First-principles data

An isolated Cu solute atom in Zr3SiC (Cmcm) was studied in r2SCAN meta-GGA, where its enthalpy of solution of Cu equals 0.19 eV, its solution energy of Cu referenced to its chemical potential at saturation equals 0.33 eV, its Cu impurity relaxation volume Ω_rel equals 0.3 Å^3 and its solution enthalpy difference (at saturation minus from the element) equals 0.14 eV.
An isolated Cu solute atom in titanium carbide (Ti7C6) (R-3) was studied in DFT (PBEsol), where its enthalpy of solution of Cu equals 2.85 eV, its solution energy of Cu referenced to its chemical potential at saturation equals 2.86 eV, its Cu impurity relaxation volume Ω_rel equals 8.9 Å^3 and its solution enthalpy difference (at saturation minus from the element) equals 0.01 eV.
An isolated Cu solute atom in Hf2ZrNbMoC5 (P63mc) was studied in r2SCAN meta-GGA, where its enthalpy of solution of Cu equals 2.59 eV, its solution energy of Cu referenced to its chemical potential at saturation equals 2.59 eV, its Cu impurity relaxation volume Ω_rel equals 9.8 Å^3 and its solution enthalpy difference (at saturation minus from the element) equals 0.00 eV.
Within r2SCAN meta-GGA, an isolated Cu solute atom in ordered Ta0.25Nb0.75N (P-6) is found to have an enthalpy of solution of Cu of 1.99 eV, a solution energy of Cu referenced to its chemical potential at saturation of 1.99 eV, a Cu impurity relaxation volume Ω_rel of -2.2 Å^3 and a solution enthalpy difference (at saturation minus from the element) of 0.00 eV.
Within r2SCAN meta-GGA, an isolated Cu solute atom in hafnium tungsten carbide (Hf3W4C7) (P63/mmc) is found to have an enthalpy of solution of Cu of 3.29 eV, a solution energy of Cu referenced to its chemical potential at saturation of 3.29 eV, a Cu impurity relaxation volume Ω_rel of -3.4 Å^3 and a solution enthalpy difference (at saturation minus from the element) of 0.00 eV.
An isolated Cu solute atom in hafnium tantalum niobium carbide (HfTaNbC3) (C2/m) was studied in r2SCAN meta-GGA, where its enthalpy of solution of Cu equals 3.11 eV, its solution energy of Cu referenced to its chemical potential at saturation equals 3.11 eV, its Cu impurity relaxation volume Ω_rel equals 8.7 Å^3 and its solution enthalpy difference (at saturation minus from the element) equals 0.00 eV.
Within r2SCAN meta-GGA, an isolated Cu solute atom in α-Mn-type W5Re24 is found to have an enthalpy of solution of Cu of 0.71 eV, a solution energy of Cu referenced to its chemical potential at saturation of 0.71 eV, a Cu impurity relaxation volume Ω_rel of -1.8 Å^3 and a solution enthalpy difference (at saturation minus from the element) of 0.00 eV.
Within r2SCAN meta-GGA, an isolated Cu solute atom in Ta-W compound TaW4 (I4/m) is found to have an enthalpy of solution of Cu of 1.94 eV, a solution energy of Cu referenced to its chemical potential at saturation of 1.94 eV, a Cu impurity relaxation volume Ω_rel of -2.5 Å^3 and a solution enthalpy difference (at saturation minus from the element) of 0.00 eV.
Within r2SCAN meta-GGA, an isolated Cu solute atom in titanium vanadium carbide (Ti2V4C5) (C2/m) is found to have an enthalpy of solution of Cu of 3.32 eV, a solution energy of Cu referenced to its chemical potential at saturation of 3.32 eV, a Cu impurity relaxation volume Ω_rel of 1.7 Å^3 and a solution enthalpy difference (at saturation minus from the element) of 0.00 eV.
A dilute Cu solute in Ti4C3N (I4/mmm) was studied in r2SCAN meta-GGA, where its enthalpy of solution of Cu equals 2.58 eV, its solution energy of Cu referenced to its chemical potential at saturation equals 2.58 eV, its Cu impurity relaxation volume Ω_rel equals 8.9 Å^3 and its solution enthalpy difference (at saturation minus from the element) equals 0.00 eV.
An isolated Cu solute atom in hafnium germanide (Hf3Ge) (P42/n) was studied in r2SCAN meta-GGA, where its enthalpy of solution of Cu equals 0.09 eV, its solution energy of Cu referenced to its chemical potential at saturation equals 0.55 eV, its Cu impurity relaxation volume Ω_rel equals -2.0 Å^3 and its solution enthalpy difference (at saturation minus from the element) equals 0.46 eV.
An isolated Cu solute atom in tungsten molybdenum carbide (WMo2C3) (P-6m2) was studied in r2SCAN meta-GGA, where its enthalpy of solution of Cu equals 3.96 eV, its solution energy of Cu referenced to its chemical potential at saturation equals 3.96 eV, its Cu impurity relaxation volume Ω_rel equals -1.1 Å^3 and its solution enthalpy difference (at saturation minus from the element) equals 0.00 eV.